Simulation summary

We ran rev-vdW-DF2//r2SCAN+rVV10 on trimethylindium adsorbed on a full inhibitor layer of butanethiol (bound by BuSH + OH* → C4H9S* + H2O; 3.3 per nm²) on amorphous HfO2 with 6.7 OH per 100 Å² of surface (1.19 nm² surface unit cell) (remark: not checked against measurements; one patch of a glass that a learned potential made) and found that its molecular ΔE_ads (negative for binding) is -0.78 eV.

When H2 adsorbed on a full inhibitor layer of butyltrihydroxysilane (bound by Si(nBu)(OH)3 → SiC4H11O3* + ½ H2; 5.6 per nm²) on bare TiN(100) (1.78 nm² cell) is calculated with RPBE//r2SCAN+rVV10 (remark: r2SCAN+rVV10 missed its lab check on layers' densities and losses), the molecular ΔE_ads (negative for binding) is 0.01 eV.